Simulation summary

Task: estimate the DD-r2SCAN result for the Cᵢ defect in sapphire (Al₂O₃) (spin-polarized, total moment 1 μB at charge state +1 and 0 μB at charge state 0, not the lowest-energy structure but a metastable one at charge state +1) (remark: one charge is never the lowest (negative U); a lower electronic state was found; such values missed their lab check).
Answer: luminescence band width at 0 K for capture of an electron by the defect with charge +1 0.87 eV and photoluminescence linewidth at 0 K for recombination of a valence-band hole with the defect in charge state 0 0.82 eV

Task: estimate the r²SCAN result for the Rhᵢ defect in baddeleyite-type HfO₂ (spin state with total moment 1 μB for defect charge +2 and 0 μB for defect charge +1) (remark: such values missed their lab check).
Answer: luminescence band width at 0 K for capture of an electron by the defect with charge +2 0.49 eV

Task: estimate the HSE result for S on Si's site next to Sn on Si's site in diamond cubic Si in Fd-3m (net spin 0 μB at charge +2 and 1 μB at charge +1) (remark: such values missed their lab check).
Answer: luminescence band width at 0 K for capture of an electron by the defect with charge +2 0.06 eV and photoluminescence linewidth at 0 K for recombination of a valence-band hole with the defect in charge state +1 0.07 eV

Q: What does HISS give for the Sn_Si defect in β-Si₃N₄ in No. 176 (spin state with total moment 0 μB for defect charge 0 and 1 μB for defect charge -1) (remark: one charge is never the lowest (negative U); such values missed their lab check)?
A: The photoluminescence linewidth at 0 K for recombination of a valence-band hole with the defect in charge state -1 is 0.61 eV.